DFT results

* trigonal Mg$_5$V$_4$O$_9$ in P$\bar{3}$1m: DFT (r2SCAN) ρ 4.53 g/cm³, signed distance to the hull of all other phases (positive above) 26 meV/atom, atomization energy per atom 5.56 eV per atom
* Hf8Zr8C12F9 in R3: DFT (r2SCAN) ρ 8.56 g/cm³, signed distance to the hull of all other phases (positive above) 38 meV/atom, atomization energy per atom 7.20 eV per atom, DOS at the Fermi level 0.11 per eV per atom
* Ca3Pd3(BO3)4 in I-43d: r2SCAN+rVV10 ρ 4.01 g/cm³, signed distance to the hull of all other phases (positive above) 177 meV/atom, atomization energy per atom 5.83 eV per atom
* Mn2ZnC in P63/mmc: DFT (r2SCAN) ρ 6.80 g/cm³, signed distance to the hull of all other phases (positive above) 20 meV/atom, atomization energy per atom 3.97 eV per atom, DOS at the Fermi level 0.35 per eV per atom
* IrSn2 in Fm-3m: SCAN ρ 11.31 g/cm³, DOS at the Fermi level 0.39 per eV per atom
* Li7CuAl8O16 in R-3m: hybrid DFT (HSE06) ρ 3.76 g/cm³, signed distance to the hull of all other phases (positive above) 62 meV/atom
* Ca4HfO6 in R-3c, no spin: r2SCAN+U+rVV10 ρ 4.88 g/cm³
* trigonal Pt$_5$Cd$_2$AlSi$_7$ in P3m1: DFT (r2SCAN) ρ 9.07 g/cm³, signed distance to the hull of all other phases (positive above) 68 meV/atom, atomization energy per atom 4.93 eV per atom, DOS at the Fermi level 0.33 per eV per atom